{"formula": "hexagonal YPdGa", "sg": "P6̄2m, hexagonal", "case": "(0001) biaxial strain, ε = -1.6%", "xc": "DFT (r2SCAN)", "ε⊥ (normal to the (0001) plane) [%]": 1.840}
{"formula": "rhombohedral NiAgCu₅", "sg": "R3m, rhombohedral", "case": "(0001) biaxial strain, ε = +1%", "xc": "DFT (r2SCAN)", "ε⊥ (normal to the (0001) plane) [%]": -0.776}
{"formula": "rhombohedral Pb₆CdSTe₆", "sg": "R3m, rhombohedral", "case": "(0001) biaxial strain, ε = +1%", "xc": "DFT (r2SCAN)", "ε⊥ (normal to the (0001) plane) [%]": -1.046}
{"formula": "rhombohedral HfCoNiSi₃", "sg": "R3m, rhombohedral", "case": "(0001) biaxial strain, ε = +1%", "xc": "DFT (r2SCAN)", "ε⊥ (normal to the (0001) plane) [%]": -0.877}
{"formula": "LaYO3", "sg": "P-6m2", "case": "-0.8% biaxial strain in the (0001) plane", "xc": "hybrid DFT (HSE06)", "ε⊥ (normal to the (0001) plane) [%]": 0.232}
{"formula": "hexagonal CsGdO₂", "sg": "P6₃/mmc, hexagonal", "case": "(0001) biaxial strain, ε = +3%", "xc": "DFT-PBEsol", "ε⊥ (normal to the (0001) plane) [%]": -1.546}
{"formula": "Hf2Sn3S4Se6", "sg": "P3m1", "case": "+0.75% biaxial strain in the (0001) plane", "xc": "r2SCAN+D3(BJ)", "ε⊥ (normal to the (0001) plane) [%]": -0.485}
{"formula": "trigonal ordered ZrS₀.₂Se₁.₈", "sg": "P3m1, trigonal", "case": "(0001) biaxial strain, ε = -3%", "xc": "HSE06+D3", "ε⊥ (normal to the (0001) plane) [%]": 1.054}
{"formula": "trigonal Ti₂ZrSe₅Te", "sg": "P3m1, trigonal", "case": "(0001) biaxial strain, ε = -1.5%", "xc": "r2SCAN+rVV10", "ε⊥ (normal to the (0001) plane) [%]": 0.811}
{"formula": "BaNi3", "sg": "R-3m", "case": "+1.5% biaxial strain in the (0001) plane", "xc": "DFT (r2SCAN)", "ε⊥ (normal to the (0001) plane) [%]": -0.514}
{"formula": "trigonal HfZrSe₂Te₂", "sg": "P3̄m1, trigonal", "case": "(0001) biaxial strain, ε = +0.5%", "xc": "r2SCAN+D3(BJ)", "ε⊥ (normal to the (0001) plane) [%]": -0.276}
{"formula": "trigonal SnSi₄C", "sg": "P3m1, trigonal", "case": "(0001) biaxial strain, ε = -2%", "xc": "r2SCAN+rVV10", "ε⊥ (normal to the (0001) plane) [%]": 0.775}
{"formula": "rhombohedral Na₄CdAs₂", "sg": "R3̄m, rhombohedral", "case": "(0001) biaxial strain, ε = +1.2%", "xc": "hybrid DFT (HSE06)", "ε⊥ (normal to the (0001) plane) [%]": -0.399}
{"formula": "rhombohedral Ni₂Se₃", "sg": "R3̄, rhombohedral", "case": "(0001) biaxial strain, ε = -1%", "xc": "DFT (r2SCAN)", "ε⊥ (normal to the (0001) plane) [%]": 1.283}
{"formula": "trigonal SnGeTe₃", "sg": "P3̄1m, trigonal", "case": "(0001) biaxial strain, ε = -3%", "xc": "r2SCAN+rVV10", "ε⊥ (normal to the (0001) plane) [%]": 3.088}
{"formula": "hexagonal Au₉InSn₂", "sg": "P6̄m2, hexagonal", "case": "(0001) biaxial strain, ε = -3%", "xc": "DFT (r2SCAN)", "ε⊥ (normal to the (0001) plane) [%]": 4.139}
{"formula": "WSSe", "sg": "P-6m2", "case": "-1% biaxial strain in the (0001) plane", "xc": "r2SCAN+D3(BJ)", "ε⊥ (normal to the (0001) plane) [%]": 0.381}
{"formula": "hexagonal HfNiGa", "sg": "P6̄2m, hexagonal", "case": "(0001) biaxial strain, ε = +3%", "xc": "DFT (r2SCAN)", "ε⊥ (normal to the (0001) plane) [%]": -3.033}
{"formula": "rhombohedral SrCu", "sg": "R3̄m, rhombohedral", "case": "(0001) biaxial strain, ε = +0.75%", "xc": "DFT (r2SCAN)", "ε⊥ (normal to the (0001) plane) [%]": -0.457}
{"formula": "trigonal Ni₂Au₃CuSn₆", "sg": "P3̄1m, trigonal", "case": "(0001) biaxial strain, ε = -0.5%", "xc": "DFT (r2SCAN)", "ε⊥ (normal to the (0001) plane) [%]": 0.478}
{"formula": "trigonal TaTi₂Se₄Te₂", "sg": "P3m1, trigonal", "case": "(0001) biaxial strain, ε = +2%", "xc": "r2SCAN+D3(BJ)", "ε⊥ (normal to the (0001) plane) [%]": -1.390}
{"formula": "rhombohedral PdNi₅Te₆Se₂", "sg": "R3m, rhombohedral", "case": "(0001) biaxial strain, ε = -1%", "xc": "DFT (r2SCAN)", "ε⊥ (normal to the (0001) plane) [%]": 1.046}
{"formula": "Cd6ZnS2Se5", "sg": "R3m", "case": "-1.2% biaxial strain in the (0001) plane", "xc": "DFT (r2SCAN)", "ε⊥ (normal to the (0001) plane) [%]": 1.041}
{"formula": "trigonal In₂Al₂STe₃", "sg": "P3m1, trigonal", "case": "(0001) biaxial strain, ε = +1%", "xc": "HSE06+D3", "ε⊥ (normal to the (0001) plane) [%]": -0.709}